Simulation summary

| Crystal | Symmetry | Method | K0 [GPa] | measured |
|---|---|---|---|---|
| wurtzite InN | P63mc | BEEF-vdW | 115 | bulk modulus = 139 GPa (wurtzite, from measured elastic constants) |